[PBE] NbTaTiC3 in No. 164, P-3m1 order with 0% unlike pairs: calculated density = 9.081 g/cm3, mean distance to the closest neighbouring atom = 2.211 Å, a = 3.138 Å, lattice parameter c = 15.34 Å
[PBE] Ge3S2Te in No. 164: calculated density = 5.081 g/cm3, mean distance to the closest neighbouring atom = 2.783 Å, a = 3.987 Å, lattice parameter c = 9.724 Å, avg. NN distance at the Ge site (6 neighbors) = 2.818 Å
[PBEsol] AlGaLu2O6 in No. 8: calculated density = 7.587 g/cm3, mean distance to the closest neighbouring atom = 1.954 Å, a = 12.23 Å, b lattice parameter = 3.116 Å, lattice parameter c = 6.531 Å, angle β between the conventional lattice vectors a and c = 107.4 degrees
[r2SCAN] alpha-Sn, +0.75% biaxial strain in the (001) plane: calculated density = 5.524 g/cm3, mean distance to the closest neighbouring atom = 2.851 Å, shortest Sn–X distance (X in the first shell) = 2.851 Å, first-shell Sn bond distance (max.) = 2.851 Å, strain component in the direction normal to (001) = -0.726 % [lab value: unstrained Sn (α (gray tin, diamond cubic), Fd-3m): density 5.77 g/cm³]
[PBE] SnGe2Se3 in Cm: calculated density = 5.421 g/cm3, mean distance to the closest neighbouring atom = 2.694 Å, a = 18.08 Å, b lattice parameter = 4.071 Å, lattice parameter c = 4.245 Å, angle β between the conventional lattice vectors a and c = 100.8 degrees
[r2SCAN] Cd3S2Se in No. 156: calculated density = 5.003 g/cm3, mean distance to the closest neighbouring atom = 2.564 Å, a = 4.219 Å, lattice parameter c = 20.68 Å, avg. NN distance at the Cd site (4 neighbors) = 2.585 Å
[r2SCAN] InPdLi2 in No. 216: calculated density = 6.102 g/cm3, mean distance to the closest neighbouring atom = 2.749 Å, a = 6.349 Å, avg. NN distance at the Li site (8 neighbors) = 2.749 Å
[PBEsol] NiCoIrSi6 in No. 156: calculated density = 6.504 g/cm3, mean distance to the closest neighbouring atom = 2.316 Å, a = 3.848 Å, lattice parameter c = 9.521 Å, avg. NN distance at the Ir site (8 neighbors) = 2.433 Å
[PBEsol] cubic ZrC: calculated density = 6.740 g/cm3, mean distance to the closest neighbouring atom = 2.334 Å, a = 4.668 Å, avg. NN distance at the Zr site (6 neighbors) = 2.334 Å [lab value: density 6.5 g/cm³ (rocksalt, 298 K), a = 4.67 Å (face-centred cubic)]
[LDA] SnCu3 in No. 187: calculated density = 8.872 g/cm3, mean distance to the closest neighbouring atom = 2.510 Å, a = 2.926 Å, lattice parameter c = 7.806 Å, avg. NN distance at the Cu site (12 neighbors) = 2.731 Å [lab value: SnCu3 (orthorhombic Cu3Ti type, Pmmn): density 8.9 g/cm³]
[r2SCAN] B2SbAs in No. 115: calculated density = 5.706 g/cm3, mean distance to the closest neighbouring atom = 2.149 Å, a = 3.549 Å, lattice parameter c = 5.043 Å, avg. NN distance at the Sb site (4 neighbors) = 2.238 Å
[LDA] TaAgO3 in No. 167: calculated density = 9.588 g/cm3, mean distance to the closest neighbouring atom = 2.046 Å, a = 5.421 Å, lattice parameter c = 13.75 Å, avg. NN distance at the Ag site (3 neighbors) = 2.302 Å [lab value: TaAgO3 (perovskite type): density 9.244 g/cm³ (X-ray cell volume)]
[PBEsol] Zr6AlSiC4 in P-6m2: calculated density = 5.905 g/cm3, mean distance to the closest neighbouring atom = 2.385 Å, a = 3.311 Å, lattice parameter c = 19.27 Å, first-shell ⟨d⟩ at the Zr site = 2.309 Å
[r2SCAN] sphalerite-type CdTe, -2.4% uniaxial strain along [110]: calculated density = 5.700 g/cm3, mean distance to the closest neighbouring atom = 2.829 Å, shortest Cd–X distance (X in the first shell) = 2.829 Å, first-shell Cd bond distance (max.) = 2.836 Å, average transverse strain = 0.797 % [lab value: unstrained CdTe (F-43m): density 5.85 g/cm³ (polycrystal, hot-pressed)]
[PBE+D3(BJ)] PtTiS2Se2 in No. 10: calculated density = 6.510 g/cm3, mean distance to the closest neighbouring atom = 2.457 Å, a = 5.682 Å, b lattice parameter = 3.546 Å, lattice parameter c = 5.903 Å, angle β between the conventional lattice vectors a and c = 94.18 degrees
[r2SCAN] BiLiSe2 in No. 166: calculated density = 6.414 g/cm3, mean distance to the closest neighbouring atom = 2.867 Å, a = 4.114 Å, lattice parameter c = 19.81 Å, avg. NN distance at the Li site (6 neighbors) = 2.841 Å